Computed values

Crystal, Theory, Remark, Result
amorphous Si59Mg27B14 oxynitride with 54% N, r2SCAN+rVV10, a learned potential made the glass, harmonic specific heat at 500 K 1.02 J/(g K); harmonic specific heat at 600 K 1.09 J/(g K)
"amorphous Si₀.₄₁₅N₀.₅₈₅:H (25.8 at.% H, 2.3 g/cc)", r2SCAN+rVV10, a learned potential made the glass, harmonic specific heat at 100 K 0.215 J/(g K); harmonic specific heat at 150 K 0.389 J/(g K); harmonic specific heat at 200 K 0.553 J/(g K); harmonic specific heat at 250 K 0.701 J/(g K); harmonic specific heat at 300 K 0.828 J/(g K); harmonic specific heat at 400 K 1.02 J/(g K)
amorphous Si₂₉.₄Zr₈.₆Al₂.₉O₁₆.₅N₄₂.₆, r2SCAN+rVV10, a learned potential made the glass, harmonic specific heat at 500 K 0.781 J/(g K); harmonic specific heat at 600 K 0.831 J/(g K)
amorphous In-Si-Ga-Sn-O (cation ratio In:Si:Ga:Sn = 41:24:22:13), r2SCAN+rVV10, a learned potential made the glass, harmonic specific heat at 100 K 0.185 J/(g K); harmonic specific heat at 150 K 0.271 J/(g K); harmonic specific heat at 200 K 0.338 J/(g K); harmonic specific heat at 250 K 0.391 J/(g K); harmonic specific heat at 300 K 0.431 J/(g K); harmonic specific heat at 400 K 0.486 J/(g K)
amorphous Ta-Hf-Si-O (cation ratio Ta:Hf:Si = 48:40:12), r2SCAN+rVV10, a learned potential made the glass, harmonic specific heat at 100 K 0.127 J/(g K); harmonic specific heat at 150 K 0.186 J/(g K); harmonic specific heat at 200 K 0.233 J/(g K); harmonic specific heat at 250 K 0.270 J/(g K); harmonic specific heat at 300 K 0.297 J/(g K); harmonic specific heat at 400 K 0.334 J/(g K)
amorphous (Al₀.₆₅La₀.₃₅)₂O₃, r2SCAN+rVV10, a learned potential made the glass, harmonic specific heat at 100 K 0.192 J/(g K); harmonic specific heat at 150 K 0.293 J/(g K); harmonic specific heat at 200 K 0.377 J/(g K); harmonic specific heat at 250 K 0.442 J/(g K); harmonic specific heat at 300 K 0.492 J/(g K); harmonic specific heat at 400 K 0.560 J/(g K)
amorphous Hf-Nb-O (cation ratio Hf:Nb = 55:45), r2SCAN+rVV10, a learned potential made the glass, harmonic specific heat at 100 K 0.142 J/(g K); harmonic specific heat at 150 K 0.214 J/(g K); harmonic specific heat at 200 K 0.270 J/(g K); harmonic specific heat at 250 K 0.311 J/(g K); harmonic specific heat at 300 K 0.343 J/(g K); harmonic specific heat at 400 K 0.383 J/(g K)
amorphous Hf-Lu-O (cation ratio Hf:Lu = 73:27), r2SCAN+rVV10, a learned potential made the glass, harmonic specific heat at 500 K 0.310 J/(g K); harmonic specific heat at 600 K 0.320 J/(g K)
amorphous Si42Al34Sr24 oxide, r2SCAN+rVV10, a learned potential made the glass, harmonic specific heat at 500 K 0.790 J/(g K); harmonic specific heat at 600 K 0.832 J/(g K)
amorphous Al-Si-Sr-O (cation ratio Al:Si:Sr = 45:28:27), r2SCAN+rVV10, a learned potential made the glass, harmonic specific heat at 100 K 0.247 J/(g K); harmonic specific heat at 150 K 0.370 J/(g K); harmonic specific heat at 200 K 0.471 J/(g K); harmonic specific heat at 250 K 0.552 J/(g K); harmonic specific heat at 300 K 0.617 J/(g K); harmonic specific heat at 400 K 0.711 J/(g K)
"amorphous W-Al (24 at.% Al, balance W)", r2SCAN, a learned potential made the glass; some cells are partly ordered, harmonic specific heat at 100 K 0.107 J/(g K); harmonic specific heat at 150 K 0.133 J/(g K); harmonic specific heat at 200 K 0.146 J/(g K); harmonic specific heat at 250 K 0.154 J/(g K); harmonic specific heat at 300 K 0.159 J/(g K); harmonic specific heat at 400 K 0.164 J/(g K)
amorphous Si-Al-O (cation ratio Si:Al = 85:15), r2SCAN+rVV10, a learned potential made the glass, harmonic specific heat at 500 K 0.975 J/(g K); harmonic specific heat at 600 K 1.04 J/(g K)
amorphous Hf-Nb-Sc-Zr-O (cation ratio Hf:Nb:Sc:Zr = 62:23:10:5), r2SCAN+rVV10, a learned potential made the glass, harmonic specific heat at 500 K 0.391 J/(g K); harmonic specific heat at 600 K 0.404 J/(g K)
amorphous Ta-Nb-La-O (cation ratio Ta:Nb:La = 50:35:15), r2SCAN+rVV10, a learned potential made the glass, harmonic specific heat at 500 K 0.407 J/(g K); harmonic specific heat at 600 K 0.421 J/(g K)
amorphous Fe52P25Co23, r2SCAN, a learned potential made the glass, harmonic specific heat at 500 K 0.476 J/(g K); harmonic specific heat at 600 K 0.482 J/(g K)
"amorphous Co-B-Sc (35 at.% B and 6 at.% Sc, balance Co)", r2SCAN, a learned potential made the glass, harmonic specific heat at 100 K 0.219 J/(g K); harmonic specific heat at 150 K 0.327 J/(g K); harmonic specific heat at 200 K 0.400 J/(g K); harmonic specific heat at 250 K 0.450 J/(g K); harmonic specific heat at 300 K 0.486 J/(g K); harmonic specific heat at 400 K 0.529 J/(g K)
amorphous Si-Al-Na-O (cation ratio Si:Al:Na = 77:15:8), r2SCAN+rVV10, a learned potential made the glass; the cells have voids, harmonic specific heat at 500 K 0.983 J/(g K); harmonic specific heat at 600 K 1.05 J/(g K)
"amorphous Si:H (12 at.% H, 2.099 g/cc)", r2SCAN+rVV10, a learned potential made the glass, harmonic specific heat at 500 K 0.883 J/(g K); harmonic specific heat at 600 K 0.910 J/(g K)
amorphous Ta-Zr-Si-O (cation ratio Ta:Zr:Si = 60:32:8), r2SCAN+rVV10, a learned potential made the glass, harmonic specific heat at 100 K 0.143 J/(g K); harmonic specific heat at 150 K 0.213 J/(g K); harmonic specific heat at 200 K 0.268 J/(g K); harmonic specific heat at 250 K 0.309 J/(g K); harmonic specific heat at 300 K 0.341 J/(g K); harmonic specific heat at 400 K 0.382 J/(g K)
"amorphous Te-Si (17 at.% Si, balance Te)", r2SCAN+rVV10, a learned potential made the glass, harmonic specific heat at 500 K 0.221 J/(g K); harmonic specific heat at 600 K 0.222 J/(g K)
amorphous Al57Si36Ca7 oxide, r2SCAN+rVV10, a learned potential made the glass, harmonic specific heat at 500 K 0.984 J/(g K); harmonic specific heat at 600 K 1.04 J/(g K)
amorphous Si₄₁.₈O₇.₆N₅₀.₇, r2SCAN+rVV10, a learned potential made the glass, harmonic specific heat at 100 K 0.158 J/(g K); harmonic specific heat at 150 K 0.308 J/(g K); harmonic specific heat at 200 K 0.450 J/(g K); harmonic specific heat at 250 K 0.577 J/(g K); harmonic specific heat at 300 K 0.685 J/(g K); harmonic specific heat at 400 K 0.847 J/(g K)
"amorphous Se-Ge-S (26 at.% Ge and 13 at.% S, balance Se)", r2SCAN+rVV10, a learned potential made the glass, harmonic specific heat at 100 K 0.224 J/(g K); harmonic specific heat at 150 K 0.274 J/(g K); harmonic specific heat at 200 K 0.301 J/(g K); harmonic specific heat at 250 K 0.317 J/(g K); harmonic specific heat at 300 K 0.326 J/(g K); harmonic specific heat at 400 K 0.336 J/(g K)
"amorphous Si-Te-Ge (35 at.% Te and 26 at.% Ge, balance Si)", r2SCAN+rVV10, a learned potential made the glass, harmonic specific heat at 500 K 0.322 J/(g K); harmonic specific heat at 600 K 0.326 J/(g K)
amorphous Hf₂₃.₅Al₁₇.₇O₂₉.₄N₂₉.₄, r2SCAN+rVV10, a learned potential made the glass, harmonic specific heat at 100 K 0.122 J/(g K); harmonic specific heat at 150 K 0.187 J/(g K); harmonic specific heat at 200 K 0.241 J/(g K); harmonic specific heat at 250 K 0.284 J/(g K); harmonic specific heat at 300 K 0.318 J/(g K); harmonic specific heat at 400 K 0.362 J/(g K)
"amorphous Si₀.₆₅₉N₀.₃₄₁:H (12 at.% H, 2.165 g/cc)", r2SCAN+rVV10, a learned potential made the glass, harmonic specific heat at 500 K 0.972 J/(g K); harmonic specific heat at 600 K 1.03 J/(g K)
amorphous Sn-Si-Ga-O (cation ratio Sn:Si:Ga = 70:21:9), r2SCAN+rVV10, a learned potential made the glass, harmonic specific heat at 100 K 0.171 J/(g K); harmonic specific heat at 150 K 0.256 J/(g K); harmonic specific heat at 200 K 0.324 J/(g K); harmonic specific heat at 250 K 0.376 J/(g K); harmonic specific heat at 300 K 0.417 J/(g K); harmonic specific heat at 400 K 0.471 J/(g K)
amorphous Al-Y-Sr-O (cation ratio Al:Y:Sr = 54:32:14), r2SCAN+rVV10, a learned potential made the glass, harmonic specific heat at 100 K 0.217 J/(g K); harmonic specific heat at 150 K 0.335 J/(g K); harmonic specific heat at 200 K 0.430 J/(g K); harmonic specific heat at 250 K 0.503 J/(g K); harmonic specific heat at 300 K 0.559 J/(g K); harmonic specific heat at 400 K 0.633 J/(g K)
"amorphous Te-Se-Si (35 at.% Se and 25 at.% Si, balance Te)", r2SCAN+rVV10, a learned potential made the glass, harmonic specific heat at 100 K 0.189 J/(g K); harmonic specific heat at 150 K 0.224 J/(g K); harmonic specific heat at 200 K 0.246 J/(g K); harmonic specific heat at 250 K 0.259 J/(g K); harmonic specific heat at 300 K 0.267 J/(g K); harmonic specific heat at 400 K 0.277 J/(g K)
amorphous Sb53Te26Se21, r2SCAN+rVV10, a learned potential made the glass, harmonic specific heat at 100 K 0.179 J/(g K); harmonic specific heat at 150 K 0.199 J/(g K); harmonic specific heat at 200 K 0.207 J/(g K); harmonic specific heat at 250 K 0.211 J/(g K); harmonic specific heat at 300 K 0.213 J/(g K); harmonic specific heat at 400 K 0.215 J/(g K)
amorphous Sn57In35Zn8 oxide, r2SCAN+rVV10, a learned potential made the glass, harmonic specific heat at 100 K 0.163 J/(g K); harmonic specific heat at 150 K 0.239 J/(g K); harmonic specific heat at 200 K 0.298 J/(g K); harmonic specific heat at 250 K 0.342 J/(g K); harmonic specific heat at 300 K 0.373 J/(g K); harmonic specific heat at 400 K 0.414 J/(g K)
amorphous In-Ga-Al-Zn-O (cation ratio In:Ga:Al:Zn = 43:37:13:7), r2SCAN+rVV10, a learned potential made the glass, harmonic specific heat at 500 K 0.514 J/(g K); harmonic specific heat at 600 K 0.531 J/(g K)